DFT results

Crystal	Case	Theory	Remark	Result
amorphous SiO2 with 4.1 OH per nm²	reaction O-H* + SiH(NMe2)3 → O-SiH(NMe2)2* + HNMe2 (first ligand exchange), 1.45 nm² cell	r2SCAN+rVV10	this method missed its lab check on barriers; a higher saddle may lie on the way; a lower path may exist; one patch of a glass that a learned potential made; the saddle covers only a later part of the step	activation barrier relative to the adsorbed state 0.61 eV; TS energy vs. separated reactants -0.66 eV; ΔE‡_rev (adsorbed products) 0.58 eV; overall barrier height, largest energy difference between any state and a later, higher one, counting desorption 0.61 eV
otherwise clean silicon(001)-2×1, strained by +1.5% in-plane	reaction Cl* + H* → HCl(g) (recombinative desorption) at the two atoms of one dimer (Si-Cl and Si-H), 2.44 nm² surface cell	rev-vdW-DF2//r2SCAN+rVV10	r2SCAN+rVV10 missed its lab check on barriers; a lower path may exist; no saddle was found	barrier height 2.68 eV; overall barrier height, largest energy difference between any state and a later, higher one, counting desorption 2.68 eV